First-principles data

Crystal & Space group & System & Method & Remark & Result \\
\hline
nitrogen vacancy with an added hydrogen atom near the interface of Si3N4 deposited on the polar faces of GaN & - & GaN(0001)/a-Si3N4, Ga face, interface 1, distance 3.4 Å into a-Si3N4 & HSE06 hybrid DFT & one site in one model; the passivant doesn't stay bonded at the defect; its depth differs with its charge & net magnetic moment (spin only) in charge state +2 0.00 Bohr magnetons; minimum bond length at the H atom (H–N bond), charge state +2 1.021 Å; intrinsic atomic orbital (IAO) partial charge of H in charge state +2 0.32 e \\
Si-Si bond-breaking attack of OH⁻(aq) on the SiH(SiH3)2-SiH3 cluster model of silicon & - & 3 additional explicit H₂O, etchant at 1 mol L⁻¹, associative reaction path & PBE0-D3(BJ)/SMD//B3LYP-D4 & this method missed its lab check & free energy of the product complex with respect to the isolated reactants at 25 °C -32.1 kJ mol⁻¹ \\
a shorted capacitor of wurtzite AlN (0001) between Pt(111) electrodes & - & 8 cation planes thick, fcc Pt strained to fit the film, single domain, with 1/3 O added for each outermost cation at its top interface, polarized toward the top interface, planes counted from the interface that the polarization points away from & r2SCAN+rVV10 & not checked against measurements; an electrode reconstructed; an interface reacted & mean QTAIM charge of the cations in cation plane 7 2.40 e; mean QTAIM charge of the cations in cation plane 8 2.35 e \\
a free-standing (111) film of 10 cation layers cut from polar orthorhombic (Pca21) HfO2 & - & polar axis c, with 1 × (OH⁻ added on the positive face and H⁺ added on the negative face) per 45 Å² cell & one-shot HSE06 on r2SCAN+rVV10 orbitals and geometries & not checked against measurements; sensitive to the arrangement of H & ionisation energy change ΔIE from the bare film (bulk band-edge reference, two-face average) -0.64 eV \\
amorphous ternary oxide containing gallium and zinc in a mole ratio of 1 to 5 & - & Zn atom (bonded to 4 O; 3.87 Å from the defect) at an O vacancy holding one H (charge -1; as H on metal; the missing O was bonded to 5 Zn; nearest metals Zn at 2.0 Å, Zn at 2.0 Å, Zn at 2.2 Å, Zn at 2.4 Å and Zn at 2.5 Å) & HSE06 on r2SCAN geometries & such values missed their lab check; a learned potential made the glass; it may ionize in a larger cell; metals trap two of the electrons, and in HSE06 such forms are almost never as stable as charge +1 & ⁶⁷Zn quadrupolar coupling constant C_Q -12.2 MHz \\
β-gallium oxide & - & Ni interstitial (Ni_i), RTA at 300 K, q = +2, S = 2/2, n_def = 1×10²⁰ cm⁻³, without phonon–carrier scattering & PBEsol (partly with r2SCAN force constants) + T-matrix and Boltzmann transport & the same calculation in r2SCAN missed its lab check on dopants that give free carriers; the defect's scattering is probably a little low; leaves out scattering by the defect's spin or reorientation & frequency at which the cumulative κ_L reaches 50% of its total 1.8 THz; phonon mean free path at 50% cumulative thermal conductivity 83 nm \\
the reaction Ir(C2H4)2(Cp)* → Ir(C2H4)(Cp)* + C2H4* on Ir(211) & - & - & harmonic transition-state theory on optB88-vdW//rev-vdW-DF2 & the same calculation in rev-vdW-DF2 missed its lab check on barriers; an adsorbate's ring lies on the surface, and has nearly left its metal; it probably has a faster way to split; only an estimate, as no saddle converged; further bonds break past the saddle & lg(k_fwd/s⁻¹) at 200 °C 9.1; lg(k_fwd/s⁻¹) at 300 °C 9.7; lg(k_fwd/s⁻¹) at 400 °C 10.2; log10 of the backward rate constant in site⁻¹ s⁻¹ at 300 °C and unit coverages 5.8 \\
non-crystalline In–Ga–Zn oxide with [In]:[Ga]:[Zn] = 1:1:2 & - & In atom (bonded to 6 O; 3.86 Å from the defect) at an O vacancy holding one H (charge -1; as H on metal; the missing O was bonded to 2 In and 2 Zn; nearest metals Zn at 1.7 Å, Zn at 2.0 Å, In at 2.1 Å, In at 2.1 Å and In at 3.1 Å) & HSE06 on r2SCAN geometries & such values missed their lab check, which had only other elements; a learned potential made the glass; it may ionize in a larger cell; metals trap two of the electrons, and in HSE06 such forms are almost never as stable as charge +1; the sign means little, as η is near 1 & C_Q (e²qQ/h) of ¹¹⁵In 191 MHz \\
amorphous In-Ga-Zn oxide (In:Ga:Zn = 4:2:3) & - & In atom (bonded to 5 O; 3.38 Å from the defect) at an O vacancy with one H 2.2 Å away (charge -1; as H on metal; the missing O was bonded to 1 In, 1 Ga and 2 Zn; the metals nearest to the vacant site are Zn at 1.4 Å, Ga at 1.5 Å, Zn at 2.0 Å, In at 2.4 Å and Zn at 3.4 Å) & LAK on r2SCAN geometries & such values missed their lab check, which had only other elements; a learned potential made the glass; it may ionize in a larger cell; metals trap two of the electrons, and in HSE06 such forms are almost never as stable as charge +1; the sign means little, as η is near 1 & C_Q (e²qQ/h) of ¹¹⁵In 155 MHz \\
polar orthorhombic (Pca21) HfO2 with Sr on 3.12% of the cation sites, compensating vacancies on 1.56% of the O sites and uncompensated vacancies on 3.12% of the O sites & - & stress-free, one quasi-random Hf31SrO61 cell, uniform polarization reversal with oxygen crossing the cation planes, through Pbcm & DFT (PBEsol) & the same calculation in r2SCAN+rVV10 missed its lab check; real films switch at far lower fields & intrinsic coercive field from the maximum slope of the switching path, forward 17.9 MV/cm; intrinsic coercive field from the maximum slope of the switching path, backward 17.1 MV/cm \\
an antiparallel bilayer of CdCl2 sliding from AbC AcB to AbC BaC stacking & - & sites lettered from the bottom, anions in capitals & optB86b-vdW & not checked against measurements & in-plane lattice constant held at the single-layer value 3.819 Å; change in the vacuum-to-vacuum electric potential difference, top minus bottom 13.4 mV; out-of-plane 2D switchable polarisation (magnitude of ΔP_z/2) 0.059 pC/m; theoretical shear strength for interlayer slip 252 MPa; 2D elastic tensor component C11 of one layer 30.9 N/m; 2D elastic tensor component C12 of one layer 10.1 N/m \\
amorphous ternary oxide containing indium and zinc in a mole ratio of 5 to 1 & - & O atom (neighbours In at 2.05 Å (which has 4 O), In at 2.15 Å (5 O), In at 2.25 Å (5 O), In at 2.38 Å (6 O); 2.63 Å from the defect) at an O vacancy (charge +2; the missing O was bonded to 2 In and 2 Zn; nearest metals Zn at 2.3 Å, In at 2.4 Å, In at 2.4 Å, Zn at 2.7 Å and In at 3.8 Å) & HSE06 ΔSCF on r2SCAN geometries & not checked against measurements; a learned potential made the glass; without the cell's charged background, about 0.2 eV higher per unit of positive charge & O 1s XPS binding energy shift vs. the mean over O atoms in the defect-free film 0.74 eV \\
GaAlSb2 & P-4m2 & Cl on Sb's site, an ordered alloy & DD-RSH-CAM & - & minimum Cl–Al interatomic distance in charge state 0 2.35 Å; chlorine displacement from the lattice site in the 0 charge state 1.17 Å; minimum Cl–Al interatomic distance in charge state -1 2.34 Å; chlorine displacement from the lattice site in the -1 charge state 1.28 Å \\
α-cristobalite SiO2(101) with 4.9 single silanols per nm² & - & gain peak (mostly the B-O stretch of O bonded to B and Hf) in the infrared difference spectrum (after less before, reacting groups only, field normal to the surface, 20 cm-1 line width) of the step B-O-H* + HfCl4 → B-O-HfCl3* + HCl (earlier: BCl3 binds at O-H and loses Cl as HCl, then H2O replaces the grafted group's Cl with OH, releasing HCl (twice)), 1.6 nm² cell & r2SCAN+rVV10 & such values missed their lab check in r2SCAN+rVV10; the product may have lower forms & harmonic normal-mode frequency 1247 cm^-1 \\
Si4O5N2 in non-crystalline form & - & reaction Si-N + HCl → Si-Cl + H-N of one molecule with one Si-N bond, at one 1.75 Å bond picked for a low transition state, with the attacked Si bonded to 2 O and 2 N, and the leaving N to 3 Si at angles of 115° and 129° to the bond, in the product & r2SCAN+rVV10 & a learned potential made the glass; the attacked bond doesn't fully break & Bader effective charge of the Si being attacked 3.13 e; Bader charge on the leaving N atom -2.02 e; q_Bader(Cl of the molecule) -0.74 e; transferred-H Bader charge 0.48 e \\
ordered Hf0.5Zr0.5O2 & Pc & Hf-site W (WHf), polar orthorhombic phase, Hf and Zr in alternate (001) planes, charge -1, spin 3/2, about C1 symmetry, nucleus: O with 2 Zr at 2.11 to 2.24 Å, 1 W at 2.21 Å and 1 Hf at 2.24 Å, 2.21 Å from the atom with the most spin & r2SCAN on HSE06 geometries & - & ¹⁷O NQCC -1.84 MHz; spin-up minus spin-down electron count in the atom's Voronoi cell 0.073 electrons \\
free-standing 2H-MoSe2 monolayer containing Co_Mo beside V_Se & - & - & r2SCAN+rVV10 & not checked against measurements & pairing energy for neutral pair from neutral constituents (energy cost of separating the pair) 1.58 eV \\
decomposition of Si2H6* to SiH3SiH2* + H* over silicon-terminated tetragonal WSi2(112) with preadsorbed chlorine (8.0 atoms/nm²) & - & cell cross-section 1.24 nm^2 & rev-vdW-DF2 & this method missed its lab check on clean surfaces' barriers; the surface itself rearranges; the layer has a lower arrangement that the search missed; the saddle has no imaginary mode on a rigid slab; may include a further rebuilding of the surface & E_a from the adsorbed reactant 0.54 eV \\
reaction Co(EtCp)2* → Co(EtCp)* + (EtCp)* on Si-terminated CoSi2(111) precovered with 4.7 I per nm² & - & cell cross-section 1.49 nm^2 & RPBE//rev-vdW-DF2 & DFT didn't follow the whole path; the clean surface's value is doubtful & ΔE_a,app (covered − clean), with gas-phase reference states 1.25 eV \\
amorphous InGaZnO4 with 6.9 × 10¹⁴ OH groups/cm² & - & reaction OH* + aniline → NHPh* + H2O (surface group's replacement), slab area 1.16 nm² per cell & rev-vdW-DF2//r2SCAN+rVV10 & not checked against measurements; one patch of a glass that a learned potential made & initial-state adsorption energy ΔE_ads (negative if energetically favourable) -1.04 eV; overall reaction energy at the most favourable site found (isolated reactants → isolated products) -0.28 eV; ΔE (separated reactants → adsorbed products, before desorption) -0.60 eV \\
Ruddlesden-Popper form of Sr5Ti4O13 & - & (001) film clamped to the lattice of LaNiO3, space group Ccce, the ideal Ruddlesden-Popper cell's axes a ≤ b & DFT-LDA & the same calculation in r2SCAN+rVV10 missed its lab check; r2SCAN+rVV10 missed a lab check of how strain shifts anatase's soft mode & soft-mode frequency along the a axis 143 cm^-1; soft-mode frequency (E ∥ b) 143 cm^-1; soft-mode frequency along the c axis 105 cm^-1; fraction of the a-axis ionic permittivity due to the soft mode 0.14; proportion of the ionic dielectric response along b arising from the soft phonon 0.14; soft-mode fraction of the ionic dielectric tensor component ε_ion,cc 0.12 \\
first intermediate in the aqueous oxidation of the Ge-Si bond of Ge(SiH3)(OH)F-SiH3 (a cluster model of SiGe) by HO2⁻ & - & 3 further explicit waters, etchant at 1 mol/L, multistep oxidation; at this point: with the bond whole & B3LYP-D4/C-PCM & - & Ge–Si distance to the leaving group 2.755 Å \\
HfSiO4 & I41/amd & Al on Si's site next to Si on Hf's site, charge -2, spin 1/2, about C1 symmetry, nucleus: Al with 4 O at 1.72 to 1.75 Å, part of the defect, 3.34 Å from the atom with the most spin & r2SCAN on HSE06 geometries & - & quadrupole coupling constant C_Q(²⁷Al) -8.84 MHz; spin-up minus spin-down electron count in the atom's Voronoi cell 0.001 electrons \\
InSb (F-43m) with Hg on 3.12% of the In sites (4.5×10²⁰ cm⁻³) & - & periodic array of neutral dopants, at the undoped r2SCAN+rVV10 lattice, no spin-orbit coupling & HSE06 on r2SCAN geometries & this method missed its lab check & Burstein–Moss shift of the undoped host at the same hole concentration in the rigid-band approximation 0.402 eV; optical m* (undoped host, RBA, same hole density p) 0.370 m_0; bare plasma energy for the same number of holes in the rigid bands of the undoped host 1.30 eV \\